Computed values

Mg1 Si1 Te3 in R-3 by r2SCAN+rVV10 => magnetic moment 0.0 μB per atom